DFT results

When Al10Fe2Ce (Cmcm) is calculated with DFT-r2SCAN, the occupation n_5d per Ce atom is 2.7, the cerium 5d band centre (filled states only, Fermi level at zero) is -2.90 eV, the occupation n_4f per Ce atom is 1.1, the cerium 4f band centre (filled states only, Fermi level at zero) is -0.62 eV, the occupation n_3d per Fe atom is 7.1 and the iron 3d band centre (filled states only, Fermi level at zero) is -1.85 eV.
When VPd5Pt2 (Pbam) is calculated with DFT-r2SCAN, the occupation n_3d per V atom is 3.6, the vanadium 3d band centre (filled states only, Fermi level at zero) is -2.27 eV, the occupation n_4d per Pd atom is 9.3, the palladium 4d band centre (filled states only, Fermi level at zero) is -2.91 eV, the occupation n_5d per Pt atom is 9.0 and the platinum 5d band centre (filled states only, Fermi level at zero) is -3.31 eV.